Crystal	Symmetry	System	Method	Remark	Result
Ta3B2	#127	vanadium-on-tantalum substitution (12-fold site), on 1 of 18 sublattice sites	r²SCAN	-	a 6.153 Å; unit cell dimension c 3.279 Å; average distance from the dopant site to its 12 nearest neighbors 2.675 Å; relative change in mean atomic volume -1.194 %
tetragonal PbTiO3	-	point defect C_O (1-fold site), on 1 of 18 sublattice sites	DFT-LDA	-	net spin magnetisation per cell 2 Bohr magnetons; highest spin moment of any atom 1.216 Bohr magnetons
Ta5Rh	#65	point defect Va_Ta[0] (next to 4 Rh and 4 Ta), supercell of 36 atoms, under tantalum-rich conditions	SevenNet-l3i5 (machine-learned potential)	-	E_form 2.1 eV
Mo4GaGeC2(11-20) slab	#187	d_slab = 4.6 Å	r2SCAN+SOC	-	electron work function 4.1 eV
ThCo2P2(100) slab	#129	d_slab = 8.0 Å	DFT-LDA	doubtful: it includes the strain energy of another functional's geometry	surface energy per unit area 1.8 J/m^2
Ta4AlC3 MAX phase	-	-	optB86b-vdW	-	DOS near EF (about ±0.4 eV) 0.319 states/eV per atom
CaPdNi2	#166	-	r2SCAN+rVV10	-	DOS near EF (about ±0.4 eV) 0.705 states/eV per atom; electron spin polarization in an energy window around EF -51.40 %; highest spin moment of any atom 0.560 Bohr magnetons
CdSbO2F	#11	2D form, N = 2 layers	HSE06+D3	-	average nearest-neighbor distance ⟨dNN⟩ 2.059 Å; out-of-plane distance between the outermost atoms 9.969 Å; average spacing between adjacent layers 5.175 Å